Computed values

r2SCAN meta-GGA predicts that a (101)-oriented surface of PdSn4 (space group P4/nbm, tetragonal) (8.5 Å film) has a density of states within about 0.2 eV of the Fermi level of 0.335 states/eV per atom.

r2SCAN+SOC predicts that Sc4AsSbBi2 (space group P2/m, monoclinic) has a density of states within about 0.4 eV of the Fermi level of 0.219 states/eV per atom.

r2SCAN meta-GGA predicts that a (001)-oriented surface of IrCo4 (space group I4/mmm, tetragonal) (8.5 Å film) has a work function of 4.19 eV.

r2SCAN+SOC gives a (110)-oriented surface of HfAgCuIn (space group F-43m, cubic) (13.8 Å film) (remark: doubtful: the cells may differ in a second way, such as a distortion that only some of them made, so their differences needn't come from the stated change) a density of states within about 0.2 eV of the Fermi level of 0.395 states/eV per atom.

DFT (PBEsol) predicts that the (11-20) surface of LaScO3 (space group P-6m2) (8.9 Å film) has an electron affinity of 4.16 eV.

HSE12 gives the neutral niobium vacancy (site 1 of 5) in TaNb14Mo (space group P4/mmm, tetragonal) (32-atom cell) a density of states within about 0.4 eV of the Fermi level of 0.919 states/eV per atom.

HISS gives a (001)-oriented surface of InGa2AlO6 (space group C2/c, monoclinic) (10.4 Å film) an ionization energy of 8.34 eV.

DFT-LDA predicts that sulfur-site arsenic (site 3 of 5) in MgZn7S5Se3 (space group Cm, monoclinic) (1 in 10) (remark: doubtful) has a net spin moment of the cell of 0.333 μB and a largest spin moment on one atom of 0.159 μB.

MS-PBEl predicts that the (001) surface of Hf4AuS8 (space group F-43m) (5.2 Å film) (remark: doubtful: it includes the strain energy of another functional's geometry) has a surface energy of 0.40 J/m2.

PBE0 gives the neutral germanium vacancy in GeSeTe (space group C2, monoclinic) (36-atom cell) a theoretical widest gap near the Fermi level of 1.704 eV and a theoretical gap between filled and empty levels of 1.704 eV.

r2SCAN+SOC predicts that a (100)-oriented surface of Pt2CuAl (space group I4/mmm, tetragonal) (9.9 Å film) has a work function of 4.93 eV.

r2SCAN meta-GGA gives PtPdNi2Si4 (space group Pm, monoclinic) a mean distance from Si to its 6 nearest neighbours of 2.431 Å.

DFT-LDA gives a (100)-oriented surface of Mg2HfO4 (space group C2/m, monoclinic) (15.8 Å film) an ionization energy of 6.60 eV.

rVV10 predicts that sulfur-site phosphorus (site 3 of 3) in TaMo3S6Se2 (space group P-6m2, hexagonal) (1 in 18) has a substitution energy of 1.64 eV.

HSE06 hybrid DFT predicts that MnHfF6 (space group R-3, rhombohedral) (remark: doubtful) has a formation energy of -3.60 eV/atom.

r2SCAN+D4 gives a (101)-oriented surface of BaIn2Te4 (space group P4/nbm, tetragonal) (13.6 Å film) an ionization energy of 5.43 eV.

HSE06 hybrid DFT gives LaTlInBiSe4 (space group P2/m, monoclinic) a volume of 31.1 Å³/atom.

DFT (PBEsol) gives molybdenum-site lead in TaMo2 (space group I4/mmm, tetragonal) (1 in 18) (remark: doubtful) a substitution energy of 3.03 eV.

rMS-RPBEl predicts that the neutral indium vacancy in Ti3InS6 (space group R-3, rhombohedral) (40-atom cell, from the pure elements) (remark: doubtful: it includes the strain energy of another functional's geometry) has a formation energy of -0.01 eV.

HSE06 hybrid DFT predicts that Sr2Zn2BiAsF2 (space group Imma, orthorhombic) has a volume of 21.4 Å³/atom.

HSE06 hybrid DFT gives Zn4Sn3SiP8 (space group C2, monoclinic) a mean distance from Sn to its 4 nearest neighbours of 2.499 Å and a mean distance from Si to its 4 nearest neighbours of 2.284 Å.

BEEF-vdW predicts that AgBS2 (space group C2/c) has a mean electron effective mass of 0.82 m_e.

r2SCAN+SOC predicts that a neutral Mg-on-Al antisite (site 2 of 4) in Mg3LaAl8 (space group P3) (36-atom cell) has a density of states within about 0.4 eV of the Fermi level of 0.405 states/eV per atom.

PET-OMat-S (machine-learned potential) gives molybdenum-site tantalum in Mo3Te4 (space group R-3, rhombohedral) (1 in 12) a substitution energy of 0.09 eV.